First-principles data

BaSr7Ga4Nb4O24 in P3m1, #156
functional: PBE0
calculated energy band gap: 5.62 eV

AlSi2P in R3m, #160
functional: HSE06
valence-band Nv*K* at the HSE06 level: 1.9
HSE06 hole effective mass along the lightest direction: 0.48 m_e
mh* in the heaviest direction (HSE06): 3.59 m_e
smallest HSE06-calculated vertical energy distance from the hole band to the next band near the VB edge: 0.03 eV
assured Nv*K* for holes (HSE06): 1.9
assured m*_DOS,h (HSE06): 1.04 m_e

Na2Ca(O2)2 in Immm, #71
functional: r²SCAN+rVV10
ρ_calc: 2.45 g/cm³
formation energy with respect to competing phases: 76 meV atom⁻¹
cohesion energy: 3.87 eV/atom

Fe4GeSe6 in P-4m2, #115, double counting: fixed, bands: r2scan, kelvin: 600
functional: r²SCAN+DMFT at 600 K with a fixed double counting
DMFT-calculated S²/ρ in the PM phase at 600 K: 0.0 μW/(cm K²)

Ba4PdAs2 in I-42d
functional: r²SCAN+rVV10
volume per atom: 34.1 Å^3/atom

ditungsten pentoxide (W2O5) in C2/c, #15
functional: r²SCAN+U
bulk modulus B: 153 GPa

lead(II) sulfide (PbS) in Pnma, #62
functional: HSE06+D3
remark: with a line 81% as strong at 125 cm⁻¹
position of the strongest IR peak (HSE06): 99 cm^-1

LiAlW2Si3N8 in P2_1/m, #11
functional: r2SCAN
bulk modulus B: 123 GPa